First-principles data

Task: estimate the r²SCAN+rVV10 result for RuCp2 adsorbed on bare Ge(100), with buckled dimers (p(2×2)) (coverage 0.78 per nm², intact) (remark: partly dissociated, with a bond stretched by over 18%).
Answer: shortest Ru(adsorbate)-Ge(surface) bond length 2.51 Å, shortest C(adsorbate)-Ge(surface) bond length 1.97 Å, largest change in ruthenium-carbon bond length on adsorption 0.674 Å, largest Δd(C-C) on adsorption 0.092 Å and largest change in carbon-hydrogen bond length on adsorption 0.023 Å